First-principles data

DFT-HSE06 predicts that O_i point defect near the interface of a-SiO2 on a-InGaZnO4 (5.1 Å into the amorphous InGaZnO4 from interface 1, bonded to 1 O at charge +2, bonded to 1 Ga + 1 In + 1 Zn at charge 0) (remark: one site in one model; the glass itself may hold the carrier; includes a wider rearrangement of the stack; the defect moves or rebonds away from this site; not converged with the cell's size; its depth differs with its charge; this method missed its lab check) has a +2/0 trap level above the valence band edge of amorphous InGaZnO4 of 1.67 eV, a depth of the (+2/0) defect level below the conduction band edge of amorphous InGaZnO4 of 0.95 eV, a +2/0 trap level above the valence band edge of amorphous SiO2 of 2.04 eV and a depth of the (+2/0) defect level below the conduction band edge of amorphous SiO2 of 5.43 eV.